Calculated properties

Crystal	Symmetry	Theory	Intraband plasma frequency [eV]	Root-mean-square Fermi velocity [×10⁵ m/s]	Figure of merit ρ$_{0λ}$ [×10⁻¹⁶ Ω m²]	Smallest principal plasma frequency [eV]	Maximum Drude plasma frequency [eV]	ρ$_{0λ}$ along the best axis [×10⁻¹⁶ Ω m²]
Sc4Ni2InGe4	C2/m	r2SCAN	1.96	3.13	43.5	1.24	2.62	26.3